DFT results

Q: What does r2SCAN+rVV10 give for C6H6LiNO4 (P21/c) (remark: without LO-TO splitting)?
A: The top optical phonon is 3445 cm-1.

Task: estimate the r2SCAN+rVV10 result for Cs3Ho2Br9 (R-3c) (remark: without LO-TO splitting).
Answer: top optical phonon 198 cm-1

Task: estimate the r2SCAN+rVV10 result for K₂ZnCl₄ (Pnma, No. 62) (remark: has imaginary modes; without LO-TO splitting).
Answer: top optical phonon 327 cm-1

Task: estimate the r2SCAN+U result for MgTi4O8 (P1) (remark: without LO-TO splitting).
Answer: top optical phonon 769 cm-1

Q: What does DFT (r2SCAN) give for Cu2CdSiTeSe3 (Cm) (remark: without LO-TO splitting)?
A: The top optical phonon is 393 cm-1.

Task: estimate the r2SCAN+U result for Na₃Mn(CO₃)(PO₄) (P2₁/m, No. 11) (remark: without LO-TO splitting).
Answer: top optical phonon 1526 cm-1

Task: estimate the r2SCAN+rVV10 result for Sb₄Se₃ (R3̄m, No. 166) (remark: without LO-TO splitting).
Answer: top optical phonon 197 cm-1

Task: estimate the DFT (r2SCAN) result for Ca2LaVN4 (Pmn21) (remark: without LO-TO splitting).
Answer: top optical phonon 793 cm-1

Q: What does DFT (r2SCAN) give for Ca₂Pd₃Ge (R3̄m, No. 166) (remark: without LO-TO splitting)?
A: The top optical phonon is 238 cm-1.

Q: What does DFT (r2SCAN) give for BiMg2InO6 (R3) (remark: without LO-TO splitting)?
A: The top optical phonon is 624 cm-1.

Task: estimate the DFT (r2SCAN) result for AgMoO₃F (P2₁/m, No. 11) (remark: without LO-TO splitting).
Answer: top optical phonon 986 cm-1

Q: What does r2SCAN+rVV10 give for PtGeS₃ (C2/m, No. 12) (remark: without LO-TO splitting)?
A: The top optical phonon is 430 cm-1.

Q: What does DFT (r2SCAN) give for Cu₃WO₆ (Pa3̄, No. 205) (remark: without LO-TO splitting)?
A: The top optical phonon is 864 cm-1.

Task: estimate the r2SCAN+rVV10 result for Sr₃Te₂S (P3̄m1, No. 164) (remark: without LO-TO splitting).
Answer: top optical phonon 213 cm-1

Q: What does r2SCAN+U give for Cu₃TiO₄ (P2/m, No. 10) (remark: without LO-TO splitting)?
A: The top optical phonon is 783 cm-1.

Q: What does PBEsol+U give for EuBO₃ (P1̄, No. 2) (remark: without LO-TO splitting)?
A: The top optical phonon is 1328 cm-1.

Task: estimate the DFT (r2SCAN) result for SrZn₂Sn₂ (P2₁/m, No. 11) (remark: has imaginary modes; without LO-TO splitting).
Answer: top optical phonon 201 cm-1

Q: What does r2SCAN+U give for Ba8V7O22 (C2/m) (remark: without LO-TO splitting)?
A: The top optical phonon is 917 cm-1.

Q: What does r2SCAN+U give for FeHfSbO6 (P42nm) (remark: without LO-TO splitting)?
A: The top optical phonon is 796 cm-1.

Task: estimate the r2SCAN+U result for Mg6NiO8 (Fm-3m) (remark: without LO-TO splitting).
Answer: top optical phonon 592 cm-1

Q: What does DFT (r2SCAN) give for BaZn(SO₄)₂ (P3̄, No. 147) (remark: without LO-TO splitting)?
A: The top optical phonon is 1165 cm-1.

Task: estimate the r2SCAN+rVV10 result for RbGdTe₄ (P4/nbm, No. 125) (remark: without LO-TO splitting).
Answer: top optical phonon 181 cm-1

Q: What does DFT (r2SCAN) give for V4SiSe8 (F-43m) (remark: without LO-TO splitting)?
A: The top optical phonon is 374 cm-1.

Q: What does DFT (r2SCAN) give for CsAlF4·2H2O (C2/c) (remark: without LO-TO splitting)?
A: The top optical phonon is 3316 cm-1.

Task: estimate the r2SCAN+rVV10 result for C₂₀H₂₀MnN₂O₈ (P1̄, No. 2) (remark: without LO-TO splitting).
Answer: top optical phonon 3490 cm-1

Q: What does r2SCAN+rVV10 give for GaAlCl₄ (Pnna, No. 52) (remark: without LO-TO splitting)?
A: The top optical phonon is 509 cm-1.

Task: estimate the DFT (r2SCAN) result for GdPS₄ (I4₁/acd, No. 142) (remark: without LO-TO splitting).
Answer: top optical phonon 597 cm-1

Task: estimate the DFT (r2SCAN) result for Au₃SnP₇ (P2₁/m, No. 11) (remark: without LO-TO splitting).
Answer: top optical phonon 461 cm-1

Q: What does r2SCAN+rVV10 give for Mn₃PtS₈ (R3̄m, No. 166) (remark: without LO-TO splitting)?
A: The top optical phonon is 379 cm-1.

Q: What does DFT (r2SCAN) give for kesterite-type Ag₂ZnGeS₄ (remark: without LO-TO splitting)?
A: The top optical phonon is 373 cm-1.

Q: What does DFT (r2SCAN) give for Ba2SrSeO6 (Fm-3m) (remark: without LO-TO splitting)?
A: The top optical phonon is 725 cm-1.

Q: What does DFT (r2SCAN) give for Mg₂AlCr₃S₈ (R3̄m, No. 166) (remark: without LO-TO splitting)?
A: The top optical phonon is 394 cm-1.